{"formula": "vacancy-ordered double perovskite cesium tin(IV) chloride", "case": "positive charge carriers (holes)", "xc": "r2SCAN + SOC", "Seebeck coefficient at 300 K and a carrier concentration of 1e+18 cm⁻³ [μV K⁻¹]": 734, "Seebeck coefficient at 300 K and a carrier concentration of 1e+19 cm⁻³ [μV K⁻¹]": 535, "Seebeck coefficient at 300 K and a carrier concentration of 1e+20 cm⁻³ [μV K⁻¹]": 338, "Seebeck coefficient at 300 K and a carrier concentration of 1e+21 cm⁻³ [μV K⁻¹]": 149}
{"formula": "orthorhombic Ba2ZnHfS5", "sg": "Cmc2_1, orthorhombic", "case": "positive charge carriers (holes)", "xc": "HSE06 + SOC", "Seebeck coefficient at 300 K and a carrier concentration of 1e+18 cm⁻³ [μV K⁻¹]": 537, "Seebeck coefficient at 300 K and a carrier concentration of 1e+19 cm⁻³ [μV K⁻¹]": 344, "Seebeck coefficient at 300 K and a carrier concentration of 1e+20 cm⁻³ [μV K⁻¹]": 180, "Seebeck coefficient at 300 K and a carrier concentration of 1e+21 cm⁻³ [μV K⁻¹]": 56}